Computed values

| Formula | System | Functional | Remark | Segregation energy at the most favorable site relative to the corresponding bulk RuAl site, negative if segregating [eV] |
|---|---|---|---|---|
| interstitially dissolved F at the Σ3 (111)[1-10] symmetric tilt grain boundary in CsCl-type RuAl | 1.62 solute atoms/nm² | DFT (PBEsol) | not checked against measurements | -2.63 |